Crystal; System; Theory; Remark; Result
clean (110) surface of tungsten; "reaction Ru(tmm)(CO)3 → C7H5O3Ru* + H* (by C-H scission; Ru(tmm)(CO)3 = tricarbonyl(trimethylenemethane)ruthenium) at a full inhibitor layer of (dimethylamino)trimethylsilane (bound by SiMe3(NMe2) → SiC5H14N* + ½ H2; 2.0 per nm²), 1.48 nm² supercell, gas pressure 10 Pa"; transition-state theory on r2SCAN+rVV10; "not checked against measurements; assumes that the H is carried off; with estimated vibrations"; "log10 of the net rate per site in s⁻¹, ignoring competing reactions (150 °C) -6.1; log10 of the net rate per site in s⁻¹, ignoring competing reactions (250 °C) -5.6; log10 of the net rate per site in s⁻¹, ignoring competing reactions (350 °C) -5.2"
a-SiO2 (4.1 OH/nm²); "reaction triazole → C2H2N3* + H* (by N-H scission, opening one of the surface's Si-O bonds; triazole = 1,2,4-triazole), 1.45 nm² supercell, gas pressure 10 Pa"; transition-state theory on r2SCAN+rVV10; "this method missed its lab check on sticking probabilities; one patch of a glass that a learned potential made; the product can fall back, so it assumes a further step that takes 1 s; the slab has a lower form; with estimated vibrations"; "log10 of the net rate per site in s⁻¹, ignoring competing reactions (150 °C) -15.2; log10 of the net rate per site in s⁻¹, ignoring competing reactions (250 °C) -14.3; log10 of the net rate per site in s⁻¹, ignoring competing reactions (350 °C) -14.4; log10 of the net rate per site in s⁻¹, ignoring competing reactions (450 °C) -14.5"
clean (111) surface of copper; "reaction [C4H9S]* + SiH2I2 → I* + [C4H9S]SiH2I* at a full inhibitor layer of butanethiol (bound by BuSH → C4H9S* + ½ H2; 6.1 per nm²), 1.48 nm² supercell, gas pressure 10 Pa"; transition-state theory on r2SCAN+rVV10; "not checked against measurements; a higher saddle may lie on the way; a product has no bond to the surface, and might desorb; an inhibitor lifts off the surface, over an unknown barrier; from a constrained structure, not a true saddle; includes a rearrangement of the surface; the product can fall back, so it assumes a further step that takes 1 s; the top may be a constrained point on the way into the layer; with estimated vibrations"; "log10 of the net rate per site in s⁻¹, ignoring competing reactions (250 °C) -23.7; log10 of the net rate per site in s⁻¹, ignoring competing reactions (400 °C) -18.2; log10 of the net rate per site in s⁻¹, ignoring competing reactions (550 °C) -15.3"
amorphous Si3N4 with surface densities of 4.3 NH2 and 4.3 NH per nm²; "reaction N-H* + Ru(tmm)(CO)3 → N-Ru(CO)3(tmm·H)* (Ru(tmm)(CO)3 = tricarbonyl(trimethylenemethane)ruthenium) at a full inhibitor layer of benzotriazole (bound by benzotriazole + NH2* → C6H4N3* + NH3; 3.4 per nm²), 1.16 nm² supercell, gas pressure 10 Pa"; transition-state theory on ωB97M-V//r2SCAN+rVV10; "not checked against measurements; a higher saddle may lie on the way; from a constrained structure, not a true saddle; its edge-sharing tetrahedra may be unusually reactive; one patch of a glass that a learned potential made; the product can fall back, so it assumes a further step that takes 1 s; the slab has a lower form; the true top may be higher; with estimated vibrations"; "log10 of the net rate per site in s⁻¹, ignoring competing reactions (150 °C) -31.9; log10 of the net rate per site in s⁻¹, ignoring competing reactions (250 °C) -28.4; log10 of the net rate per site in s⁻¹, ignoring competing reactions (350 °C) -26.0"
a-Al2O3 (7.2 OH/nm²); "reaction O-H* + MoCl5 → O-MoCl4* + HCl at a full inhibitor layer of dichlorodimethylsilane (bound by SiMe2Cl2 + H* → SiC2H6Cl* + HCl; 3.6 per nm²), less one molecule per cell,, 1.11 nm² supercell, gas pressure 10 Pa"; transition-state theory on r2SCAN+rVV10; "not checked against measurements; one patch of a glass that a learned potential made; the slab has a lower form; with estimated vibrations"; "log10 of the net rate per site in s⁻¹, ignoring competing reactions (250 °C) -5.9; log10 of the net rate per site in s⁻¹, ignoring competing reactions (400 °C) -4.8; log10 of the net rate per site in s⁻¹, ignoring competing reactions (550 °C) -4.1"
m-ZrO2(-111) hydroxylated with 4.5 bridging OH nm⁻²; "reaction Ru(tmm)(CO)3 → Ru(tmm)(CO)2* + CO (Ru(tmm)(CO)3 = tricarbonyl(trimethylenemethane)ruthenium) at a full inhibitor layer of trimethoxy(propyl)silane (bound by Si(nPr)(OMe)3 + H* → SiC5H13O2* + CH4O; 2.3 per nm²), less one molecule per cell,, 1.33 nm² supercell, gas pressure 10 Pa"; transition-state theory on ωB97M-V//r2SCAN+rVV10; "not checked against measurements; with estimated vibrations"; "log10 of the net rate per site in s⁻¹, ignoring competing reactions (150 °C) -8.6; log10 of the net rate per site in s⁻¹, ignoring competing reactions (250 °C) -6.0; log10 of the net rate per site in s⁻¹, ignoring competing reactions (350 °C) -5.1"
bare Ru(0001); "reaction [C4H10O3P]H* + Hf(NMe2)4 → [C4H10O3P]Hf(NMe2)3* + HNMe2 (Hf(NMe2)4 = tetrakis(dimethylamido)hafnium) at a full inhibitor layer of butylphosphonic acid (bound by BuPO3H2 → PC4H10O3* + ½ H2; 5.7 per nm²), less one molecule per cell,, 1.57 nm² cell, gas at 10 Pa"; transition-state theory on r2SCAN+rVV10; "not checked against measurements; a chelated product may be lower; a lower path may exist; a product has no bond to the surface, and might desorb; an inhibitor lifts off the surface, over an unknown barrier; from a constrained structure, not a true saddle; the reference layer relaxed to a lower form; the separated products may be too high; with estimated vibrations"; "log10 of the net rate per site in s⁻¹, ignoring competing reactions (150 °C) -12.8; log10 of the net rate per site in s⁻¹, ignoring competing reactions (250 °C) -11.7; log10 of the net rate per site in s⁻¹, ignoring competing reactions (350 °C) -10.8"
bare TiN(100) surface; "reaction Mo(PhEt)2 → C16H19Mo* + H* (by C-H scission, on the surface's metal atoms; Mo(PhEt)2 = bis(ethylbenzene)molybdenum) at a full inhibitor layer of butanal (bound by butanal → C4H7O* + ½ H2; 5.6 per nm²), less one molecule per cell,, 1.78 nm² supercell, gas pressure 10 Pa"; transition-state theory on r2SCAN+rVV10; "not checked against measurements; from a constrained structure, not a true saddle; the final products' energy is unknown; with estimated vibrations"; "log10 of the net rate per site in s⁻¹, ignoring competing reactions (150 °C) -19.5; log10 of the net rate per site in s⁻¹, ignoring competing reactions (250 °C) -16.1; log10 of the net rate per site in s⁻¹, ignoring competing reactions (350 °C) -13.8"